RPBE predicts that TiSSe (space group P3m1) has a theoretical band gap of 0.00 eV.
PET-OMat-S (machine-learned potential) predicts that HfPtS2Se2 (space group C2/m) (remark: doubtful: it includes the strain energy of another functional's geometry) has a formation energy of -0.85 eV per atom.
SevenNet-0 (machine-learned potential) predicts that indium barium hydride (InBaH3) (space group Pm-3m) has a volume of 16.0 Å³ per atom.
PET-MAD-S 1.6 (machine-learned potential) predicts that Sc2GaN3 (space group I4/mmm) has a volume of 10.8 Å³ per atom.
PBEsol gives chromium iron rhodium germanide (CrFeRh4Ge2) (space group R-3m) a volume of 13.4 Å³ per atom.
PBEsol predicts that magnesium cadmium zinc oxide (Mg2CdZnO4) (space group P3m1) (biaxially strained by +2.4% in the (11-20) plane) has a theoretical band gap of 0.63 eV.
PBE+D3(BJ) gives Ga8Te2Se5S (space group P3m1) (uniaxially strained by -1.5% along [11-20]) (remark: doubtful: the gap is so narrow that the bands may be inverted) an electron effective mass of 0.12 electron masses.
PBE+D3(BJ) gives ordered WSe0.5Te1.5 (space group P-3m1) (P-3m1 atomic arrangement with 20% mixed pairs) (remark: doubtful) a hole mass (harmonic mean over directions) of 0.644 m_e.
LAK gives MgZnCl4 (space group P-4m2) (-2% uniaxial strain along [110]) an electron effective mass of 0.44 electron masses.
PBEsol gives tin silicide (SnSi5) (space group P3m1) (constrained to the GeSi5 lattice) an elastic constant C33 of 199.0 GPa, an elastic constant C44 of 42.41 GPa, a Poisson's ratio (Hill average) of 0.331, a longitudinal speed of sound in a polycrystal of 6.871 km/s, a transverse speed of sound in a polycrystal of 3.455 km/s and an elastic Debye temperature of 421.9 K.
HSE06 gives AuLi2AsS4 (space group P-42m) a theoretical band gap of 1.17 eV.
PBE predicts that PbIBr (space group P4/nmm) has a lattice constant a of 5.463 Å, a lattice constant c of 7.668 Å, a density of 6.009 g/cm³ and a mean distance to the nearest neighbour of 3.316 Å.